Simulation summary

At the r2SCAN+rVV10 with HSE06 band edges level, P63/mmc CaIn2P2(10-10) on F-43m InP(110) shows a VBM of CaIn₂P₂ relative to InP of 1.24 eV and a CBM of CaIn₂P₂ relative to InP of 0.994 eV.

At the r2SCAN+rVV10 with HSE06 band edges level, the MgO(100) (Fm3̄m)/Sr₄P₂O(001) (I4/mmm) heterointerface shows a VBM of MgO relative to Sr₄P₂O of -2.76 eV and a CBM of MgO relative to Sr₄P₂O of 2.02 eV.